{"compound": "gaseous CrO(OH)Cl2I", "method": "PBE0-D3(BJ)//ωB97X-D3(BJ)", "remark": "the singlet is spin-contaminated, so the true gap may be twice this; hybrids probably favor this open-shell state too much", "ΔE_ST (singlet minus triplet) [kJ mol⁻¹]": 1.3}
{"compound": "amorphous In-Ga-Zn oxide (In:Ga:Zn = 2:1:2)", "system": "O atom (bonded to 1 In and 3 Zn; 2.68 Å from the defect) at an O vacancy holding one H (charge +1; as H on metal; the missing O was bonded to 1 In and 3 Zn; nearest metals Zn at 1.9 Å, Zn at 2.3 Å, Zn at 2.5 Å, In at 2.8 Å and Zn at 3.8 Å)", "method": "LAK on r2SCAN geometries", "remark": "such values missed their lab check; a learned potential made the glass", "¹⁷O NMR quadrupolar coupling parameter C_Q [MHz]": 2.70}
{"compound": "bare rutile SnO2(110)", "system": "ordered monolayer of the phosphonic acid C8H19O3P (R-PO(OH)2 → RPO3H* + H*, R = octyl, H* on a surface anion), 2.33 molecules per nm², 1 per cell", "method": "BEEF-vdW on rev-vdW-DF2 geometries", "remark": "this kind of calculation missed its lab check; sensitive to the slab's thickness; such changes were mostly too negative; protons moved, so the layer isn't quite the equation's product", "surface-dipole contribution to the work function change on coating (vacuum-level step, no band bending) [eV]": -1.16}
{"compound": "(2×1)-O phase on Mo(110), with half a monolayer of O in threefold hollow sites", "system": "one impact of a neutral 25 eV Xe atom, 0° incidence (along the normal), aimed 0.1 Å from the top Mo atom, passing an O 1.1 Å above the top at 1.77 Å and another O 1.1 Å above the top at 1.78 Å, slab temperature 0 K", "method": "r2SCAN molecular dynamics", "remark": "not checked against measurements; one trajectory, not a mean", "number of the slab's bonds left broken between the atoms that remain, after relaxing": 2, "number of bonds newly made in the slab between the atoms left, after relaxation": 2}
{"compound": "short-circuited Mo(110)/Hf0.5Zr0.5O2(001)/Mo(110) capacitor with a polar Pca2_1 film", "system": "8 cation planes thick, ordered alloy, bcc Mo strained to fit the film, abrupt single-domain model, polarization counted from cubic fluorite, with Sr in place of all the outermost cations and 1 O removed for each outermost cation at its top interface", "method": "RPBE on r2SCAN+rVV10 geometries", "remark": "not checked against measurements", "up-minus-down polarization difference in n-type SBH, averaged over both electrodes [eV]": 0.38, "energy difference between the two polarisation directions (upward minus downward) [J m-2]": -0.26}
{"compound": "Zn0.67Mg0.33O with 2.08% cation-site Ce doping compensated by 2.08% cation-site vacancies in the layered-hexagonal (h-BN-type) phase, layers held planar", "system": "no applied stress, one SQS realization with cell contents Zn30Mg16CeO48", "method": "LDA", "remark": "not checked against measurements", "relative energy with respect to the wurtzite phase [meV per formula unit]": 53.1}
{"compound": "amorphous In-Ga-Zn oxide (In:Ga:Zn = 4:1:1)", "system": "Ga atom (bonded to 4 O; 2.46 Å from the defect) at interstitial H (charge -1; as a hydroxyl; nearest metals In at 2.4 Å, Ga at 2.5 Å, In at 2.5 Å, In at 2.6 Å and Zn at 2.7 Å)", "method": "LAK on r2SCAN geometries", "remark": "such values missed their lab check; a learned potential made the glass; it may ionize in a larger cell; metals trap two of the electrons, and in HSE06 such forms are almost never as stable as charge +1; includes a lasting rearrangement of the glass; the sign means little, as η is near 1", "quadrupole interaction constant C_Q of the ⁷¹Ga nucleus [MHz]": -4.5}
{"compound": "m-ZrO2", "system": "substitutional yttrium impurity at the zirconium site adjacent to a substitutional lanthanum impurity at the zirconium site, charge -1, spin 1/2, about C1 symmetry, nucleus: Zr with 7 O at 2.04 to 2.34 Å, 4.02 Å from the atom with the most spin", "method": "r2SCAN on HSE06 geometries", "remark": "this charge is never the stable one; the isotropic part lacks core polarization; in a test radical the isotropic part was over 25% off the all-electron value", "anisotropic component (A∥ − A_iso)/2 of the ⁹¹Zr hyperfine tensor [MHz]": -3.99}